First-principles data

According to DFT (r2SCAN), trigonal HfTi2SiC4 in P3m1 (-0.8% biaxial strain in the (0001) plane) (remark: doubtful) has a mean electronic relative permittivity of 14.27 and a long-wavelength refractive index (mean over directions) of 3.778.

According to DFT (PBEsol), Ca4Cl5F3 in Pm has a mean electronic relative permittivity of 3.082 and a long-wavelength refractive index (mean over directions) of 1.756.

According to r²SCAN+D3(BJ), tetragonal LiBa4AuC2O10 in I-42m has a mean electronic relative permittivity of 3.519, a long-wavelength refractive index (mean over directions) of 1.876 and a birefringence (extraordinary less ordinary index) of -0.049.

According to AM05+U, wurtzite ZnTe (+2.4% biaxial strain in the (10-10) plane) (remark: doubtful) has a mean electronic relative permittivity of 8.365 and a long-wavelength refractive index (mean over directions) of 2.892. In experiments on unstrained ZnTe (F-43m), the electronic permittivity is 7.3 (optical dielectric constant) and the refractive index is 3.1 (single crystal, at 590 nm).

According to DFT (r2SCAN), monoclinic LaY2Tl3Se6 in C2/m has a mean electronic relative permittivity of 7.126 and a long-wavelength refractive index (mean over directions) of 2.670.

According to DFT (PBEsol), tetragonal Na2BaSiTe4 in I-42m (remark: doubtful) has a mean electronic relative permittivity of 6.390 and a long-wavelength refractive index (mean over directions) of 2.528.

At the DFT (PBEsol) level, Cu2InGaO4 in P2/m (remark: doubtful) shows a mean electronic relative permittivity of 5.804, a mean lattice thermal conductivity at 300 K of 14.16 W/(m K), a mean lattice thermal conductivity at 300 K with a single isotope of each element of 14.35 W/(m K) and a long-wavelength refractive index (mean over directions) of 2.409.

At the DFT (r2SCAN) level, Ag2PbZrS2Se2 in C2 (remark: doubtful) shows a mean electronic relative permittivity of 8.206 and a long-wavelength refractive index (mean over directions) of 2.865.